Calculated properties

1. Mo3Ag (Cmmm), neutral Ag-on-Mo antisite (8-fold site), 36-atom cell, Mo-rich: HSE06 (remark: doubtful: it includes the strain energy of another functional's geometry) formation energy E_f 1.23 eV
2. orthorhombic LaAlGe2 (No. 63): BEEF-vdW DOS within ~0.2 eV of EF 0.394 states/eV per atom
3. (101)-oriented tetragonal Sc5Ag4Zn surface (No. 123), 13.2 Å film: HSE06 workfunction 3.50 eV
4. (001)-oriented tetragonal Ni8Sb surface (No. 139), 7.2 Å film: MVS (remark: doubtful) total magnetic moment per atom 0.58 Bohr magnetons per atom